CoCl2(10-14) with one added CoCl2 unit, reaction Co* + 2 Cl* + 2 CH3CN(g) → CoCl2(CH3CN)2(g) at the added Co atom (originally bonded to 4 Cl), lateral cell area of 1.49 nm² / r2SCAN+rVV10 (remark: not checked against measurements) / overall reaction energy per atom removed: -0.56 eV
six-coordinate site of α-AlF3(01-12), reaction Al* + 3 F* + Sn(acac)2(g) → Al vacancy + AlF2(acac)(g) + SnF(acac)(g) at a top Al atom (originally bonded to 6 F), lateral cell area of 1.92 nm² / rev-vdW-DF2//r2SCAN+rVV10 (remark: r2SCAN+rVV10 missed its lab check on which materials etch) / overall reaction energy per atom removed: 3.51 eV
fluorinated (-111) surface of monoclinic HfO2 with 18.3 F atoms per nm², reaction Hf* + 4 F* + 3 H2O(g) → Hf vacancy + HfF(OH)3(g) + 3 HF(g) at a top Hf atom (originally bonded to 6 F; already out on the surface, 6.3 Å from its lattice site), for a reconstructed variant of the surface, lateral cell area 1.31 nm² / HSE06-D3(BJ)//r2SCAN+rVV10 (remark: r2SCAN+rVV10 missed its lab check on which materials etch; the surface has many rebuilt forms, and lower ones may exist; the surface is metastable, as it has a lower form) / overall reaction energy per atom removed: 3.97 eV
ZnF2(110) with one added ZnF2 unit, reaction Zn* + 2 F* + CH3OH(g) → ZnF(OCH3)(g) + HF(g) at the added Zn atom (originally bonded to 5 F), 1.65 nm² cell / ωB97M-V//r2SCAN+rVV10 (remark: r2SCAN+rVV10 missed its lab check on which materials etch) / overall reaction energy per atom removed: 2.79 eV
SnF4 (001) surface, reaction Sn* + 4 F* + 3 CF3COOH(g) → Sn vacancy + SnF(CF3COO)3(g) + 3 HF(g) at a top Sn atom (originally bonded to 6 F), lateral cell area of 1.65 nm² / RPBE//r2SCAN+rVV10 (remark: r2SCAN+rVV10 missed its lab check on which materials etch) / overall reaction energy per atom removed: 1.79 eV
bulk crystalline LiF (Fm-3m), etch reaction LiF(s) + PEt3(g) → LiF(PEt3)(g) / rev-vdW-DF2//r2SCAN+rVV10 (remark: only r2SCAN+rVV10 has a lab check's verdict) / overall reaction energy per atom removed: 1.99 eV
fluorinated (110) surface of rutile SnO2 bearing 9.3 F atoms per nm², reaction Sn* + 4 F* + 3 iPrOH(g) → Sn vacancy + SnF(OiPr)3(g) + 3 HF(g) at a top Sn atom (originally bonded to 5 O and 1 F), lateral cell area of 1.29 nm² / r2SCAN+rVV10 (remark: this method missed its lab check on which materials etch; sensitive to the slab's thickness) / overall reaction energy per atom removed: 6.58 eV
bulk MgCl2 (R-3m), etch reaction MgCl2(s) + CNCH3(g) → MgCl2(CNCH3)(g) / rev-vdW-DF2//r2SCAN+rVV10 (remark: only r2SCAN+rVV10 has a lab check's verdict) / overall reaction energy per atom removed: 1.39 eV
CuBr (110) surface, reaction Cu* + Br* + 2 pyridine(g) → Cu vacancy + CuBr(py)2(g) (py = pyridine) at a top Cu atom (originally bonded to 3 Br), lateral cell area of 1.78 nm² / rev-vdW-DF2//r2SCAN+rVV10 (remark: not checked against measurements; the whole slab distorted, so it may not be the real surface) / overall reaction energy per atom removed: 0.08 eV
BaF2 (111) surface, reaction Ba* + 2 F* + 2 C2H6(g) → Ba vacancy + Ba(C2H5)2(g) + 2 HF(g) at a top Ba atom (originally bonded to 7 F), lateral cell area of 1.48 nm² / r2SCAN+rVV10 (remark: this method missed its lab check on which materials etch) / overall reaction energy per atom removed: 11.82 eV
bulk crystalline PbF2 (Fm-3m), etch reaction PbF2(s) + 2 PMe3(g) → PbF2(PMe3)2(g) / r2SCAN+rVV10 / overall reaction energy per atom removed: 0.92 eV
bulk crystalline PdCl2 (Pnnm), etch reaction PdCl2(s) + 2 PMe3(g) → PdCl2(PMe3)2(g) / HSE06-D3(BJ)//r2SCAN+rVV10 (remark: only r2SCAN+rVV10 has a lab check's verdict) / overall reaction energy per atom removed: -2.10 eV